GaB2P3 (I-4m2), Si substituting for P (next to 2 B), 1 in 15 | RPBE (remark: doubtful: it includes the strain energy of another functional's geometry) | substitution energy: 0.94 eV
HfTiS2Se2 (P3m1), S-site As (AsS) (next to 3 Hf), 1 in 8 | DFT-PBE (remark: doubtful: it includes the strain energy of another functional's geometry) | substitution energy: 2.50 eV
NaMg4Sc (F-43m), Sc-site Ta (TaSc), 1 in 4 | PET-OMat-S (machine-learned potential) | substitution energy: 2.71 eV
zincblende BP (F-43m), P-site O (OP), 1 in 27 | DFT (r2SCAN) (remark: doubtful) | substitution energy: 1.10 eV
SnGeO4 (Cmmm), Sb substituting for Sn, 1 in 4 | DFT-PBEsol (remark: doubtful) | substitution energy: 1.57 eV
rocksalt ZrN, N-site C (CN), 1 in 16 | PET-OMat-S (machine-learned potential) | substitution energy: 1.47 eV
Ti2Si3C5 (Cm), C-site B (BC) (site 1 of 5), 1 in 15 | MACE-MPA-0 (machine-learned potential) | substitution energy: 1.43 eV
Si4GeC3 (P-43m), Sn substituting for Si, 1 in 16 | optB88-vdW (remark: doubtful: it includes the strain energy of another functional's geometry) | substitution energy: 1.79 eV
C3GeSi6 (Cm), C-site Ga (GaC) (site 1 of 3), 1 in 9 | DFT-PBE (remark: doubtful: it includes the strain energy of another functional's geometry) | substitution energy: 0.46 eV
SnSi4C5 (P3m1), Sn-site Nb (NbSn), 1 in 4 | PET-MAD-S 1.6 (machine-learned potential) | substitution energy: -1.73 eV
InGa2Al2As5 (Cm), Ga-site Zn (ZnGa) (site 1 of 2), 1 in 6 | DFT-PBEsol (remark: doubtful) | substitution energy: 0.57 eV
Pb2Sc2Se5 (P-3m1), Se-site I (ISe) (next to 3 Sc), 1 in 20 | rev-vdW-DF2 | substitution energy: -0.23 eV
Zr6AlSn (Pm-3), Ge substituting for Al, 1 in 4 | PET-MAD-S 1.6 (machine-learned potential) | substitution energy: -0.52 eV
TiAl2 (I41/amd), Pb substituting for Al (next to 6 Al and 6 Ti), 1 in 16 | PET-OMat-S (machine-learned potential) | substitution energy: 1.74 eV
KMo2AgC2 (P-6m2), Ag-site In (InAg), 1 in 4 | RPBE (remark: doubtful: it includes the strain energy of another functional's geometry) | substitution energy: -1.00 eV
InGa2Al3P6 (Pm), Ga-site Ge (GeGa) (site 2 of 2), 1 in 4 | PBE+D3(BJ) (remark: doubtful: it includes the strain energy of another functional's geometry) | substitution energy: 1.48 eV